When Zn substituting for Cu in Cu2O (Pn-3m) (1 in 16) is calculated with DFT (PBEsol), the substitution energy is 0.11 eV.
When zinc at the aluminum position (Zn_Al) in ordered WAl₀.₅Ga₀.₅B (C2) (1 of 5 replaced) is calculated with DFT (PBEsol) (remark: doubtful: it includes the strain energy of another functional's geometry), the substitution energy is 0.42 eV.
When selenium at the tellurium position (Se_Te) (3-fold site) in tellurantimony (Sb₂Te₃) (1 of 21 replaced) is calculated with PET-OMAD-S (machine-learned potential) (remark: doubtful: it includes the strain energy of another functional's geometry), the substitution energy is -0.13 eV.
When lanthanum at the barium position (La_Ba) in Ba₃N (P6₃/mcm) (1 of 18 replaced) is calculated with BLYP, the substitution energy is -0.48 eV.
We ran PET-OMat-S+D3(BJ) (machine-learned potential) on cadmium at the indium position (Cd_In) in ordered In₀.₅Ga₀.₅S₀.₅Se₀.₅ (R3m) (1 of 7 replaced) and found that its substitution energy is 0.70 eV.
We ran MACE-MPA-0 (machine-learned potential) on ruthenium at the manganese position (Ru_Mn) in orthorhombic MnAl₆ (1 of 4 replaced) and found that its substitution energy is -1.00 eV.
When As substituting for P (site 4 of 4) in Ga3P2Sb (P3m1) (1 in 12) is calculated with WC (remark: doubtful: it includes the strain energy of another functional's geometry), the substitution energy is 0.08 eV.
When magnesium at the scandium position (Mg_Sc) in ScGaAlInO₆ (R3) (1 of 4 replaced) is calculated with r²SCAN+rVV10, the substitution energy is 4.96 eV.